formula  system  method  remark  (+1/-1) charge transition level above the VBM of monoclinic HfO₂ [eV]
O vacancy with added H near the interface of monoclinic HfO₂(001) on amorphous SiO₂  0.7 Å into the monoclinic HfO2 from interface 1  DFT-HSE06  one site in one model; includes a wider rearrangement of the stack; its rebonding leaves an atom further out short of a bond; this method missed its lab check  4.76